r2SCAN+U gives BaNi2(PO4)2 (R-3) a B/G of 1.54, a v_l of 5.70 km s⁻¹, a shear wave velocity of 3.36 km s⁻¹, an average acoustic velocity of 3.73 km s⁻¹, a T_D of 485 K and a glass limit of κ_lat of 1.3 W/m-K.

r2SCAN predicts that ScPd6Au5 (Immm) (remark: metallic, and in good metals electrons carry most of the heat) has a B/G of 3.38, a v_l of 4.00 km s⁻¹, a shear wave velocity of 1.84 km s⁻¹, an average acoustic velocity of 2.08 km s⁻¹, a T_D of 244 K and a glass limit of κ_lat of 0.67 W/m-K.

r2SCAN predicts that Pd4SnSe8 (F-43m) (remark: metallic, and in good metals electrons carry most of the heat) has a B/G of 4.11, a v_l of 3.14 km s⁻¹, a shear wave velocity of 1.34 km s⁻¹, an average acoustic velocity of 1.52 km s⁻¹, a T_D of 157 K and a glass limit of κ_lat of 0.39 W/m-K.

r2SCAN predicts that La2MgIr4Sn3 (P-4m2) (remark: metallic, and in good metals electrons carry most of the heat) has a B/G of 4.55, a v_l of 3.88 km s⁻¹, a shear wave velocity of 1.60 km s⁻¹, an average acoustic velocity of 1.81 km s⁻¹, a T_D of 194 K and a glass limit of κ_lat of 0.51 W/m-K.

r2SCAN gives Ni7PdSi8 (P-1) (remark: metallic, and in good metals electrons carry most of the heat) a B/G of 2.11, a v_l of 6.81 km s⁻¹, a shear wave velocity of 3.67 km s⁻¹, an average acoustic velocity of 4.10 km s⁻¹, a T_D of 528 K and a glass limit of κ_lat of 1.5 W/m-K.

r2SCAN predicts that Ca2PtAl3 (R-3m) (remark: metallic, and in good metals electrons carry most of the heat) has a B/G of 1.48, a v_l of 5.61 km s⁻¹, a shear wave velocity of 3.34 km s⁻¹, an average acoustic velocity of 3.70 km s⁻¹, a T_D of 408 K and a glass limit of κ_lat of 0.94 W/m-K.

r2SCAN predicts that CrRh2Ir5 (I4/mmm) (remark: metallic, and in good metals electrons carry most of the heat) has a B/G of 1.57, a v_l of 5.68 km s⁻¹, a shear wave velocity of 3.33 km s⁻¹, an average acoustic velocity of 3.69 km s⁻¹, a T_D of 458 K and a glass limit of κ_lat of 1.2 W/m-K.

r2SCAN gives V2Ir9Pt (P4/mmm) (remark: metallic, and in good metals electrons carry most of the heat) a B/G of 1.67, a v_l of 5.58 km s⁻¹, a shear wave velocity of 3.22 km s⁻¹, an average acoustic velocity of 3.57 km s⁻¹, a T_D of 441 K and a glass limit of κ_lat of 1.1 W/m-K.

r2SCAN gives SrCa2Pd (Cmcm) (remark: metallic, and in good metals electrons carry most of the heat) a B/G of 1.97, a v_l of 3.43 km s⁻¹, a shear wave velocity of 1.89 km s⁻¹, an average acoustic velocity of 2.11 km s⁻¹, a T_D of 193 K and a glass limit of κ_lat of 0.38 W/m-K.

r2SCAN gives ordered Pt3In0.5Al0.5 (P4/mmm) (remark: metallic, and in good metals electrons carry most of the heat) a B/G of 3.06, a v_l of 4.34 km s⁻¹, a shear wave velocity of 2.07 km s⁻¹, an average acoustic velocity of 2.33 km s⁻¹, a T_D of 278 K and a glass limit of κ_lat of 0.76 W/m-K.

r2SCAN gives Ca2IrN2 (I4/mmm) (remark: metallic, and in good metals electrons carry most of the heat) a B/G of 1.67, a v_l of 5.18 km s⁻¹, a shear wave velocity of 2.99 km s⁻¹, an average acoustic velocity of 3.32 km s⁻¹, a T_D of 391 K and a glass limit of κ_lat of 0.97 W/m-K.

r2SCAN predicts that Pd4Pt3Sn (C2/m) (remark: metallic, and in good metals electrons carry most of the heat) has a B/G of 3.86, a v_l of 4.30 km s⁻¹, a shear wave velocity of 1.88 km s⁻¹, an average acoustic velocity of 2.13 km s⁻¹, a T_D of 254 K and a glass limit of κ_lat of 0.72 W/m-K.

r2SCAN+rVV10 gives ScOI (C2/m) a B/G of 1.80, a v_l of 3.71 km s⁻¹, a shear wave velocity of 2.10 km s⁻¹, an average acoustic velocity of 2.33 km s⁻¹, a T_D of 247 K and a glass limit of κ_lat of 0.56 W/m-K.

r2SCAN gives CaMg5 (P6/mmm) (remark: metallic, and in good metals electrons carry most of the heat) a B/G of 1.38, a v_l of 6.23 km s⁻¹, a shear wave velocity of 3.79 km s⁻¹, an average acoustic velocity of 4.19 km s⁻¹, a T_D of 418 K and a glass limit of κ_lat of 0.86 W/m-K.

r2SCAN predicts that β-TeO3 has a B/G of 0.97, a v_l of 6.50 km s⁻¹, a shear wave velocity of 4.28 km s⁻¹, an average acoustic velocity of 4.69 km s⁻¹, a T_D of 618 K and a glass limit of κ_lat of 1.6 W/m-K.

r2SCAN predicts that Hf2ZrNi4Bi2Sb2 (I-42m) has a B/G of 1.74, a v_l of 4.49 km s⁻¹, a shear wave velocity of 2.56 km s⁻¹, an average acoustic velocity of 2.85 km s⁻¹, a T_D of 309 K and a glass limit of κ_lat of 0.71 W/m-K.